Calculated properties

As2 Ba1 Co1 Cu1 [I$\bar{4}$m2]
functional: PET-OMat-S (machine-learned potential)
remark: without LO-TO splitting
top zone-centre optical mode: 227 cm^-1